When a neutral Si vacancy in Pt4GaSi (P4/mmm) (24-atom cell, from the pure elements) is calculated with MACE-MPA-0 (machine-learned potential), the formation energy is 3.04 eV.
When Y2CSe (R-3m) is calculated with DFT-LDA, the density of states within about 0.4 eV of the Fermi level is 0.132 states/eV per atom.
When Fe₄Ni₃ (P1̄) is calculated with r²SCAN+rVV10, the density of states within about 0.4 eV of the Fermi level is 0.680 states/eV per atom, the spin polarisation near the Fermi level is -60.10 % and the largest spin moment on one atom is 2.952 μB.
We ran SevenNet-l3i5 (machine-learned potential) on a neutral Pt vacancy in VPtS4 (C2/m) (36-atom cell, from the pure elements) (remark: doubtful: it includes the strain energy of another functional's geometry) and found that its formation energy is 2.37 eV.
When Si-site P (next to 2 C) in Si₄C (I4₁/amd) (sublattice concentration 1/40) is calculated with DFT-LDA, the density of states within about 0.4 eV of the Fermi level is 0.137 states/eV per atom.
When Al substituting for Ga (site 1 of 2) in Ga2B3N5 (Cm) (1 in 6) is calculated with vdW-DF-cx, the theoretical widest gap near the Fermi level is 2.995 eV and the theoretical gap between filled and empty levels is 2.995 eV.
When the (1 0 0) surface plane of SrMgZnGa₂ (I4̄m2) (8.7 Å thick layer) is calculated with r²SCAN+D3(BJ)-ATM, the surface energy is 1.09 J/m².
We ran HSE06 hybrid DFT on K-site Zr in rhombohedral potassium niobium oxide (sublattice concentration 1/7) (remark: doubtful: it includes the strain energy of another functional's geometry) and found that its substitution energy is 0.35 eV.